Computed values

Q: What does HSE06 + spin-orbit coupling give for holes in Sr₂AgAuO₄ (C2/m)?
A: The Seebeck coefficient at 600 K (doping 1e+18 per cm³) is 725 μV/K, the Seebeck coefficient at 600 K (doping 1e+19 per cm³) is 527 μV/K, the Seebeck coefficient at 600 K (doping 1e+20 per cm³) is 330 μV/K and the Seebeck coefficient at 600 K (doping 1e+21 per cm³) is 145 μV/K.

Task: estimate the r2SCAN + spin-orbit coupling result for holes in Ba₂Mg(BO₃)₂ (R3̄m).
Answer: Seebeck coefficient at 600 K (doping 1e+18 per cm³) 670 μV/K, Seebeck coefficient at 600 K (doping 1e+19 per cm³) 472 μV/K, Seebeck coefficient at 600 K (doping 1e+20 per cm³) 278 μV/K and Seebeck coefficient at 600 K (doping 1e+21 per cm³) 114 μV/K

Q: What does HSE06 + spin-orbit coupling give for holes in Cu₂WTe₄ (I4̄2m)?
A: The Seebeck coefficient at 600 K (doping 1e+18 per cm³) is 570 μV/K, the Seebeck coefficient at 600 K (doping 1e+19 per cm³) is 373 μV/K, the Seebeck coefficient at 600 K (doping 1e+20 per cm³) is 192 μV/K and the Seebeck coefficient at 600 K (doping 1e+21 per cm³) is 70 μV/K.

Q: What does HSE06 + spin-orbit coupling give for holes in Bi₃In₅S₁₂ (C2/m)?
A: The Seebeck coefficient at 600 K (doping 1e+18 per cm³) is 686 μV/K, the Seebeck coefficient at 600 K (doping 1e+19 per cm³) is 488 μV/K, the Seebeck coefficient at 600 K (doping 1e+20 per cm³) is 290 μV/K and the Seebeck coefficient at 600 K (doping 1e+21 per cm³) is 97 μV/K.

Q: What does HSE06 + spin-orbit coupling give for holes in CuSiAsS (R3m)?
A: The Seebeck coefficient at 600 K (doping 1e+18 per cm³) is 604 μV/K, the Seebeck coefficient at 600 K (doping 1e+19 per cm³) is 407 μV/K, the Seebeck coefficient at 600 K (doping 1e+20 per cm³) is 216 μV/K and the Seebeck coefficient at 600 K (doping 1e+21 per cm³) is 70 μV/K.

Q: What does HSE06 + spin-orbit coupling give for electrons in MgZr(SO₄)₃ (R3c)?
A: The Seebeck coefficient at 600 K (doping 1e+18 per cm³) is -756 μV/K, the Seebeck coefficient at 600 K (doping 1e+19 per cm³) is -557 μV/K, the Seebeck coefficient at 600 K (doping 1e+20 per cm³) is -358 μV/K and the Seebeck coefficient at 600 K (doping 1e+21 per cm³) is -155 μV/K.

Task: estimate the r2SCAN + spin-orbit coupling result for electrons in columbite-type zinc metavanadate (remark: The electrons are so heavy that they may hop rather than move in bands, which the calculation assumes).
Answer: Seebeck coefficient at 600 K (doping 1e+18 per cm³) -803 μV/K, Seebeck coefficient at 600 K (doping 1e+19 per cm³) -605 μV/K, Seebeck coefficient at 600 K (doping 1e+20 per cm³) -407 μV/K and Seebeck coefficient at 600 K (doping 1e+21 per cm³) -217 μV/K

Task: estimate the HSE06 + spin-orbit coupling result for holes in BaWTeO₅F₂ (P2₁/c).
Answer: Seebeck coefficient at 600 K (doping 1e+18 per cm³) 682 μV/K, Seebeck coefficient at 600 K (doping 1e+19 per cm³) 484 μV/K, Seebeck coefficient at 600 K (doping 1e+20 per cm³) 287 μV/K and Seebeck coefficient at 600 K (doping 1e+21 per cm³) 96 μV/K

Task: estimate the HSE06 + spin-orbit coupling result for holes in SrBiGaO4 (Cmcm).
Answer: Seebeck coefficient at 600 K (doping 1e+18 per cm³) 721 μV/K, Seebeck coefficient at 600 K (doping 1e+19 per cm³) 523 μV/K, Seebeck coefficient at 600 K (doping 1e+20 per cm³) 328 μV/K and Seebeck coefficient at 600 K (doping 1e+21 per cm³) 152 μV/K

Q: What does r2SCAN + spin-orbit coupling give for electrons in BaLaAgTeS2 (Cmcm)?
A: The Seebeck coefficient at 600 K (doping 1e+18 per cm³) is -596 μV/K, the Seebeck coefficient at 600 K (doping 1e+19 per cm³) is -398 μV/K, the Seebeck coefficient at 600 K (doping 1e+20 per cm³) is -206 μV/K and the Seebeck coefficient at 600 K (doping 1e+21 per cm³) is -56 μV/K.

Task: estimate the r2SCAN + spin-orbit coupling result for electrons in NaMgSb (P4/nmm).
Answer: Seebeck coefficient at 600 K (doping 1e+18 per cm³) -598 μV/K, Seebeck coefficient at 600 K (doping 1e+19 per cm³) -401 μV/K, Seebeck coefficient at 600 K (doping 1e+20 per cm³) -212 μV/K and Seebeck coefficient at 600 K (doping 1e+21 per cm³) -73 μV/K

Task: estimate the HSE06 + spin-orbit coupling result for holes in scandium sesquitelluride (C2/m).
Answer: Seebeck coefficient at 600 K (doping 1e+18 per cm³) 55 μV/K, Seebeck coefficient at 600 K (doping 1e+19 per cm³) 212 μV/K and Seebeck coefficient at 600 K (doping 1e+20 per cm³) 102 μV/K

Task: estimate the HSE06 + spin-orbit coupling result for electrons in Ba₃Y₂O₆ (I4/mmm).
Answer: Seebeck coefficient at 600 K (doping 1e+18 per cm³) -615 μV/K, Seebeck coefficient at 600 K (doping 1e+19 per cm³) -417 μV/K, Seebeck coefficient at 600 K (doping 1e+20 per cm³) -219 μV/K and Seebeck coefficient at 600 K (doping 1e+21 per cm³) -52 μV/K

Task: estimate the r2SCAN + spin-orbit coupling result for electrons in BaNb₄O₁₁ (P6₃22).
Answer: Seebeck coefficient at 600 K (doping 1e+18 per cm³) -758 μV/K, Seebeck coefficient at 600 K (doping 1e+19 per cm³) -559 μV/K, Seebeck coefficient at 600 K (doping 1e+20 per cm³) -363 μV/K and Seebeck coefficient at 600 K (doping 1e+21 per cm³) -175 μV/K

Task: estimate the HSE06 + spin-orbit coupling result for electrons in diarsenic triselenide (R3̄m).
Answer: Seebeck coefficient at 600 K (doping 1e+18 per cm³) -468 μV/K, Seebeck coefficient at 600 K (doping 1e+19 per cm³) -289 μV/K, Seebeck coefficient at 600 K (doping 1e+20 per cm³) -154 μV/K and Seebeck coefficient at 600 K (doping 1e+21 per cm³) -87 μV/K

Task: estimate the HSE06 + spin-orbit coupling result for electrons in La2MgO4 (I4/mmm).
Answer: Seebeck coefficient at 600 K (doping 1e+18 per cm³) -495 μV/K, Seebeck coefficient at 600 K (doping 1e+19 per cm³) -299 μV/K and Seebeck coefficient at 600 K (doping 1e+20 per cm³) -125 μV/K